Calculated properties

According to harmonic transition-state theory on optB88-vdW//rev-vdW-DF2, the elementary step SiH3CH3* → CH3* + SiH3* over the Co/Si termination of CoSi(100) after deposition of 20.5 Co atoms per nm² (1.17 nm² cell) (remark: the same calculation in rev-vdW-DF2 missed its lab check on clean surfaces' barriers; an adsorbed state may be short-lived; the path may rise further; only an estimate, as no saddle converged; further bonds break past the saddle) has a log10 of the backward rate constant in s⁻¹ (300 °C, per site at unit coverages) of 6.8.
According to DFT-PBEsol, tetragonal P42/nmc ZrO2 co-doped with Al on 3.12% of cation sites and H on 1.56% of anion sites (stress-free, one quasi-random Zr31AlO63H cell) (remark: not checked against measurements) has a mean optical permittivity of 5.55.
At the DFT-r2SCAN level, an extra Sb atom in amorphous Ru50Ti50 (relaxed from the largest voids, mean over sites) (remark: a learned potential made the glass) shows a Bader charge of Sb (at the easiest hop's saddle) of -0.63 e, a Bader volume of Sb (at the easiest hop's saddle) of 22.4 Å³, a magnetic moment of Sb (at the easiest hop's saddle) of 0 μB and a distance from Sb to its nearest atom (at the easiest hop's saddle) of 2.56 Å.
According to HSE06 ΔSCF on r2SCAN+rVV10 geometries, an O atom (in C5CrO5; bonded to C) of the adsorbed product of the step Cr(CO)6 → Cr(CO)5* + CO on (101) surface of α-cristobalite SiO2 with a single-silanol density of 4.9 nm⁻² (coverage 0.61 per nm²) (remark: its lab check passed, but had no case like this; the product may have lower forms) has a core-level O 1s binding energy (from the vacuum level of the adsorbate-free surface, calibrated to one measured line) of 538.23 eV and a core-level O 1s binding-energy shift (relative to the substrate's own line) of 0.28 eV.